Computed values

Q: What does PBEsol give for a (001) film of CoFe (about 8 Å thick ({110} on the underlying cubic axes))?
A: The net moment is 2.21 μB/atom.

Task: estimate the PBEsol result for a (112̄0) slab of CoRh in P6̄m2 (film thickness 9.3 Å).
Answer: net moment 1.34 μB/atom

Task: estimate the PW91 result for AsMn₂Sb in P6̄m2.
Answer: net moment 1.47 μB/atom

Task: estimate the PBEsol result for nickel (Ni).
Answer: net moment 0.62 μB/atom
In the lab, Ni (Fm-3m) shows a saturation moment per atom of 0.606 μB (at absolute zero).

Task: estimate the PBE+rVV10L result for the (110) surface of VFeCoAl in F-43m (7.9 Å film).
Answer: net moment 0.00 μB/atom

Q: What does PBE give for Co2NiCu in I4/mmm?
A: The net moment is 0.95 μB/atom.

Q: What does HSE06 give for NbSe₈TaV₂ in P1̄?
A: The net moment is 0.34 μB/atom.

Q: What does PBE give for a freestanding sheet of Br₄CoNi in C2/m (layer count 2)?
A: The net moment is 0.83 μB/atom.